Calculations on an O atom (in C9H17HfN2O3; bonded to 2 O) of the adsorbed product of the step O-Hf(C5H5)(NMe2)2* + O3 → O-Hf(NMe2)2(C5H5O3)* (earlier: HfCp(NMe2)3 binds at O-H and loses NMe2 as HNMe2) on α-cristobalite SiO2(101) with 4.9 single silanols per nm² (coverage 0.61 per nm²) with r²SCAN on r²SCAN+rVV10 geometries (remark: the product may have lower forms; less sure, as electrons probably drifted into a level that the hole pulls down) yield a Bader charge of O (with the core hole, counting its charge) of 0.02 e and an adsorbate's gain of Bader electrons with the core hole (which overstates the charge transfer) of 0.09. With HSE06 (relaxed in HSE06), we obtain for the F_O defect in amorphous InGaZnO4 with a low mass density of 5.24 g cm⁻³ (where the host O had bonds of 1.91 Å to Ga, 1.95 Å to Zn and 2.17 Å to In) (remark: a learned potential made the glass; not checked against measurements; one site in one model) a reaction energy of filling the O vacancy (negative if favourable) (from ½F2, charge 0 when empty and +1 when filled, Fermi level at the conduction band minimum) of -4.11 eV and a reaction energy of filling the O vacancy (negative if favourable) (from ½F2, charge +2 when empty and +1 when filled, Fermi level at the conduction band minimum) of -5.18 eV. With r²SCAN ΔSCF on r²SCAN+rVV10 geometries, we obtain for a surface Hf atom (bonded to 6 O, and to Cl of the adsorbate; 1.6 Å below the adsorbate-free surface's top heavy atom) beside intact adsorbed MoO2Cl2 on hydroxylated monoclinic HfO2(-111) surface (2.3 terminal OH/nm², 2.3 bridging OH/nm²) (adsorbate coverage of 0.76 per nm²) (remark: its lab check passed, but had no case like this; less sure for a transition metal in a compound) a core-level Hf 4f7/2 binding-energy shift (relative to the substrate's own line) of 0.18 eV, an initial-state part of the Hf 4f7/2 shift (relative to the substrate's own line) of 0.11 eV and a final-state (screening) part of the Hf 4f7/2 shift (relative to the substrate's own line) of 0.07 eV. With harmonic transition-state theory on r²SCAN+rVV10//rev-vdW-DF2, we obtain for the reaction Ru(acac)2(CO)2* → Ru(CH3C(O)CHC(CH2)O)(acac)(CO)2* + H* on Ru(0001) precovered with 7.5 H per nm² (1.59 nm² cell, acac: acetylacetonate) (remark: the same calculation in rev-vdW-DF2 missed its lab check on clean surfaces' barriers; may be too fast, as any rise to the separated fragments isn't counted) a log10 of the forward rate constant in s⁻¹ (200 °C) of 13.0, a log10 of the forward rate constant in s⁻¹ (300 °C) of 13.1 and a log10 of the forward rate constant in s⁻¹ (400 °C) of 13.1.